compound & case & method & remark & result \\
\hline
Si-Ge bond-breaking step in wet etching of SiGe (modeled by the Si(OH)2F-GeH3 cluster) by liquid water & associative pathway in pure water, 3 extra explicit H2O & ωB97M-V/C-PCM//B3LYP-D4 & this method missed its lab check; the change with temperature is unreliable; ωB97M-V's barriers for Ge and SiGe are far above those from measured etch rates & log10 of the Eyring rate per bond in s⁻¹ (80 °C, in pure water) -0.2; log10 of the Eyring rate per bond in s⁻¹ (160 °C, in pure water) 0.6 \\
aqueous cleavage of the Ge-O bond of Ge(OH)3-OSiH3 (a cluster model of SiGe's oxide) by oxalic acid & associative pathway, 3 additional explicit waters, etchant concentration 1 mol/L & LC-ωPBE-D3(BJ)/SMD//B3LYP-D4 & this method missed its lab check; the change with temperature is unreliable & log10 of the Eyring rate per bond in s⁻¹ (80 °C, 1 mol/L of etchant) 2.9 \\
aqueous-phase Si–H scission by NH2O⁻ in the SiH2(SiH3)-H cluster model of Si & associative pathway, 3 additional explicit waters, etchant concentration 1 mol/L & r²SCAN-D4/SMD//B3LYP-D4 & this method missed its lab check; the change with temperature is unreliable & log10 of the Eyring rate per bond in s⁻¹ (80 °C, 1 mol/L of etchant) 3.0 \\
HF-induced splitting of Zr(OH)F2-OZr(OH)3 (ZrO2 model cluster) at its Zr–O bond under aqueous conditions & pathway with the entering group first bound to the metal, at 1 M etchant with 3 more explicit waters & PBE0-D3(BJ)/SMD//B3LYP-D4 & this method missed its lab check; the change with temperature is unreliable; the metal has fewer neighbors than in many solids, so may react far more easily than its film; the metal may hold too few waters; ωB97M-V's barriers on metals are below measured ones; forms with a further bridge, which can be much lower, were left out & log10 of the Eyring rate per bond in s⁻¹ (80 °C, 1 mol/L of etchant) 5.7 \\
two-HF pathway for Mo–O cleavage in the MoO2(OH)-OMoO2OH model of MoO3 in aqueous solution & with 3 extra waters treated explicitly, 1 mol L⁻¹ preassembled etchant, metal first coordinates the incoming group & LC-ωPBE-D3(BJ)/SMD//B3LYP-D4 & this method missed its lab check; the change with temperature is unreliable; a lower path may exist; the metal has fewer neighbors than in many solids, so may react far more easily than its film; the metal may hold too few waters; ωB97M-V's barriers on metals are below measured ones; forms with a further bridge, which can be much lower, were left out & log10 of the Eyring rate per bond in s⁻¹ (80 °C, 1 mol/L of preassociated etchant) 7.8 \\
aqueous-phase HCl attack cleaving the Ti–N linkage of the Ti(OH)3-NHTi(OH)3 cluster representing an oxidized titanium nitride surface & with 3 extra waters treated explicitly, 1 mol L⁻¹ preassembled etchant, metal first coordinates the incoming group & ωB97M-V/C-PCM//B3LYP-D4 & this method missed its lab check; the change with temperature is unreliable; rough, as its top isn't a saddle; the metal has fewer neighbors than in many solids, so may react far more easily than its film; the metal may hold too few waters; ωB97M-V's barriers on metals are below measured ones; forms with a further bridge, which can be much lower, were left out & log10 of the Eyring rate per bond in s⁻¹ (80 °C, 1 mol/L of preassociated etchant) 9.2 \\
wet-etch step in which H2O2 cleaves the Sc-N bond of ScF2(H2O)-NHSc(OH)2(H2O), a cluster representing ScN, in water without breaking its own O-O bond & pathway with the entering group first bound to the metal, at 1 M etchant with 3 more explicit waters & ωB97M-V/C-PCM//B3LYP-D4 & this method missed its lab check; the change with temperature is unreliable; the metal has fewer neighbors than in many solids, so may react far more easily than its film; the metal may hold too few waters; ωB97M-V's barriers on metals are below measured ones; forms with a further bridge, which can be much lower, were left out & log10 of the Eyring rate per bond in s⁻¹ (80 °C, 1 mol/L of etchant) 5.0 \\
Si-N cleavage reaction in silicon nitride wet etching by aqueous OH⁻ (model cluster Si(OH)3-NH2) & associative pathway, 2 additional explicit waters, etchant concentration 1 mol/L & ωB97M-V/C-PCM//B3LYP-D4 & this method missed its lab check; the change with temperature is unreliable; ωB97M-V's Si-N barriers are far below those from measured etch rates & log10 of the Eyring rate per bond in s⁻¹ (80 °C, 1 mol/L of etchant) 7.2 \\
the aqueous cleavage of the Si-Si bond of SiF3-SiH2SiH3 (a cluster model of silicon) by OH⁻ & 3 further explicit waters, etchant at 1 mol/L, associative path & ωB97M-V/C-PCM//B3LYP-D4 & this method missed its lab check; the change with temperature is unreliable & log10 of the Eyring rate per bond in s⁻¹ (80 °C, 1 mol/L of etchant) 4.0 \\
Si-N bond breaking by H2O, with assistance from H3PO4, in the water-solvated Si(NH2)3-NHBH2 cluster model of SiBN & associative pathway, 3 additional explicit waters, etchant concentration 1 mol/L & ωB97M-V/C-PCM//B3LYP-D4 & this method missed its lab check; the change with temperature is unreliable; probably overstates the barrier, as another protonated group would leave first; ωB97M-V's Si-N barriers are far below those from measured etch rates & log10 of the Eyring rate per bond in s⁻¹ (80 °C, 1 mol/L of etchant) -5.2; log10 of the Eyring rate per bond in s⁻¹ (160 °C, 1 mol/L of etchant) -1.7 \\
the aqueous cleavage of the Ge-Ge bond of Ge(GeH3)(OH)F-GeH3 (a cluster model of germanium) by water & 3 further explicit waters, in pure water, associative path & r²SCAN-D4/SMD//B3LYP-D4 & this method missed its lab check; the change with temperature is unreliable; ωB97M-V's barriers for Ge and SiGe are far above those from measured etch rates & log10 of the Eyring rate per bond in s⁻¹ (80 °C, in pure water) -7.4; log10 of the Eyring rate per bond in s⁻¹ (160 °C, in pure water) -5.3 \\
Si-Si bond cleavage in SiH(SiH3)2-SiH3 (a cluster model of silicon) by HF2⁻ in aqueous solution & associative pathway, 4 additional explicit waters, etchant concentration 1 mol/L & LC-ωPBE-D3(BJ)/SMD//B3LYP-D4 & this method missed its lab check; the change with temperature is unreliable & log10 of the Eyring rate per bond in s⁻¹ (80 °C, 1 mol/L of etchant) -8.4 \\
the aqueous cleavage of the Si-H bond of SiH2(SiH3)-H (a cluster model of silicon) by water (helped by NH3) & 3 further explicit waters, etchant at 1 mol/L, associative path & r²SCAN-D4/SMD//B3LYP-D4 & this method missed its lab check; the change with temperature is unreliable & log10 of the Eyring rate per bond in s⁻¹ (80 °C, 1 mol/L of etchant) 0.6 \\
the aqueous cleavage of the Si-B bond of SiF3-BH3⁻ (a cluster model of boron-doped silicon) by OH⁻ & 3 further explicit waters, etchant at 1 mol/L, associative path & LC-ωPBE-D3(BJ)/SMD//B3LYP-D4 & this method missed its lab check; the change with temperature is unreliable; continuum solvation is poor at so high a charge & log10 of the Eyring rate per bond in s⁻¹ (80 °C, 1 mol/L of etchant) -5.7 \\
acid-mediated hydrolysis of the silicon–bromine bond by aqueous H3O⁺ on a halogen-etched silicon surface modeled as a Si(SiH3)3–Br cluster & 1 extra explicit H2O, 1 M etchant, associative mechanism & r²SCAN-D4/SMD//B3LYP-D4 & this method missed its lab check; the change with temperature is unreliable; rough, as its top isn't a saddle; with so few waters the barrier may be far off & log10 of the Eyring rate per bond in s⁻¹ (80 °C, 1 mol/L of etchant) -6.7; log10 of the Eyring rate per bond in s⁻¹ (160 °C, 1 mol/L of etchant) -4.5 \\
Si-O hydrolysis step in acidic wet etching of SiO2 (modeled by the SiF3-OSi(OH)3 cluster) with aqueous H3O⁺ & associative pathway, 2 additional explicit waters, etchant concentration 1 mol/L & ωB97M-V/C-PCM//B3LYP-D4 & this method missed its lab check; the change with temperature is unreliable; probably too high, as the hydronium must stay beside the bond & log10 of the Eyring rate per bond in s⁻¹ (80 °C, 1 mol/L of etchant) 0.0; log10 of the Eyring rate per bond in s⁻¹ (160 °C, 1 mol/L of etchant) 0.5 \\
the aqueous cleavage of the Sn-O bond of Sn(OH)3-OSn(OH)2CH3 (a cluster model of a tin-oxo resist) by HCl & 3 further explicit waters, etchant at 1 mol/L, its parts already together, a path on which the metal first binds the new group & r²SCAN-D4/SMD//B3LYP-D4 & this method missed its lab check; the change with temperature is unreliable; the metal has fewer neighbors than in many solids, so may react far more easily than its film; the metal may hold too few waters; ωB97M-V's barriers on metals are below measured ones; forms with a further bridge, which can be much lower, were left out & log10 of the Eyring rate per bond in s⁻¹ (80 °C, 1 mol/L of preassociated etchant) 7.7 \\